Simulation summary

crystal  symmetry  system  method  nearest-neighbour distance d$_{NN}$ of Hf (neighbour: As), charge +1 [Å]  magnitude of the Hf displacement from its lattice site for defect charge +1 [Å]
cubic Al$_{4}$Sb$_{3}$As  P$\bar{4}$3m, cubic  hafnium dopant on an aluminum site, alloy with ordered site occupancies  hybrid DFT (HSE06)  2.63  0.11